DFT results

Al3Ga8 [C2/m], neutral missing aluminum atom (v_Al) (next to 1 Al and 11 Ga), supercell size: 44 atoms by DFT (PBEsol) -> density of states within about 0.4 eV of the Fermi level 0.382 states/eV per atom
Mo4Zr, (100) slab, approx. thickness: 7 Å, orientation: {210} (parent cubic basis) by optPBE-vdW -> work function 4.49 eV
scandium(III) sulfide (Sc2S3) [Fddd], gold substitutional on scandium (Au_Sc) (site 1 of 2), 1/16 substitution by HSE06 hybrid DFT -> lattice constant a 7.445 Å, lattice constant b 10.36 Å, lattice constant c 22.23 Å, mean distance from the doped site to its 6 nearest neighbours 2.602 Å, change in volume per atom 0.500 %
SnRh2Ti [I4/mmm], neutral tin on the titanium site (Sn_Ti), supercell size: 32 atoms by DFT (PBEsol) (remark: doubtful: the average over energy may be far from the value at the Fermi level itself, and can even change the other way) -> density of states within about 0.4 eV of the Fermi level 0.602 states/eV per atom
ZrNbMn2 [P4/mmm], (110) surface, 4.3 Å film by DFT (PBEsol) -> work function 4.09 eV
Al4Ni2MoTi [Pmm2], manganese substitutional on molybdenum (Mn_Mo), 1/4 substitution by HSE06 hybrid DFT -> density of states within about 0.4 eV of the Fermi level 0.339 states/eV per atom, spin polarisation near the Fermi level 12.55 %, net spin moment of the cell 7.864 μB, largest spin moment on one atom 3.895 μB
Pb2SrBa7Te10 [Amm2] by r2SCAN meta-GGA -> hole mass (harmonic mean over directions) 0.476 m_e
NbLaSr2N4 [Pmn21], neutral lanthanum self-interstitial (La_i), supercell size: 32 atoms by MS2 -> net spin moment of the cell 1 μB, largest spin moment on one atom 0.109 μB
Ta2Nb2C3, (11-20) film, about 8 Å thick (on the ordered crystal's own axes), with V for the outermost Ta by DFT (PBEsol) -> mean distance to the nearest neighbour 2.071 Å, height between the outermost atoms 6.258 Å, distance from a replaced site to the nearest atom of the rest of the film 1.936 Å
Pd4La3Ca3 [C2], lithium substitutional on palladium (Li_Pd) (site 1 of 3), 1/12 substitution by r2SCAN meta-GGA -> density of states within about 0.4 eV of the Fermi level 0.761 states/eV per atom
RhMn3Te8 [R-3m], sheet, 2 layers by rVV10 -> work function 4.90 eV
Al3Cu2 [P-3m1], antimony substitutional on aluminum (Sb_Al) (6-fold site), 1/18 substitution by vdW-DF-cx -> density of states within about 0.4 eV of the Fermi level 0.282 states/eV per atom